Simulation summary

1. beta-Si3N4 (space group P63/m), Ta on Si's site: DD-RSH-CAM (remark: this charge state isn't settled) distance from the Ta atom to its nearest neighbour, N (charge +1) 1.90 Å, displacement of the Ta atom from the lattice site (charge +1) 0.12 Å, distance from the Ta atom to its nearest neighbour, N (charge 0) 1.94 Å, displacement of the Ta atom from the lattice site (charge 0) 0.23 Å, distance from the Ta atom to its nearest neighbour, N (charge -1) 1.96 Å, displacement of the Ta atom from the lattice site (charge -1) 0.35 Å
2. Al7GaN8 (space group Cm, No. 8), tantalum-for-aluminum substitution, an ordered alloy, on the 4b site with 4 N neighbours at a mean 1.89 Å: r²SCAN distance from the Ta atom to its nearest neighbour, N (charge +1) 1.96 Å, displacement of the Ta atom from the lattice site (charge +1) 0.16 Å, distance from the Ta atom to its nearest neighbour, N (charge 0) 2.05 Å, displacement of the Ta atom from the lattice site (charge 0) 0.30 Å
3. Al7ScN8 (space group Cm, No. 8), tantalum-for-scandium substitution, an ordered alloy: HSE06 distance from the Ta atom to its nearest neighbour, N (charge +2) 1.92 Å, displacement of the Ta atom from the lattice site (charge +2) 0.01 Å, distance from the Ta atom to its nearest neighbour, N (charge +1) 1.94 Å, displacement of the Ta atom from the lattice site (charge +1) 0.12 Å, distance from the Ta atom to its nearest neighbour, N (charge 0) 2.02 Å, displacement of the Ta atom from the lattice site (charge 0) 0.26 Å
4. zincblende boron nitride, tantalum interstitial defect: DD-RSH-CAM distance from the Ta atom to its nearest neighbour, N (charge +3) 1.83 Å, distance from the Ta atom to its nearest neighbour, B (charge -1) 1.91 Å
5. wurtzite GaN (space group P63mc), interstitial Ta: DD-RSH-CAM distance from the Ta atom to its nearest neighbour, N (charge +5) 1.85 Å, distance from the Ta atom to its nearest neighbour, N (charge +1) 2.00 Å
6. Al3YN4 (space group Cm, No. 8), tantalum interstitial defect, an ordered alloy: r²SCAN (remark: the guest may have taken a host atom's site; this charge state isn't settled) distance from the Ta atom to its nearest neighbour, N (charge +5) 1.89 Å, distance from the Ta atom to its nearest neighbour, N (charge +4) 1.93 Å, distance from the Ta atom to its nearest neighbour, N (charge +3) 1.94 Å
7. wurtzite indium mononitride, tantalum interstitial defect: DD-RSH-CAM (remark: the guest may have taken a host atom's site) distance from the Ta atom to its nearest neighbour, N (charge +5) 1.94 Å